Simulation summary

With MACE-MPA-0 (machine-learned potential), we obtain for NbWSe4 (space group Pmmn, orthorhombic) (remark: doubtful: it includes the strain energy of another functional's geometry) a ΔHf of -0.69 eV per atom.

With PET-OMat-S (machine-learned potential), we obtain for chalcopyrite ZnGeAs2 a ΔHf of -0.15 eV per atom. Experiment gives it a formation enthalpy of -73.2 kJ/mol.

With PBE, we obtain for chalcopyrite CuInSe2 (space group I-42d) a ΔHf of -0.45 eV per atom. As measured, it has a formation enthalpy of -200 kJ/mol.

Calculations on WMoC (space group P21212) with PBE yield a ΔHf of -0.13 eV per atom.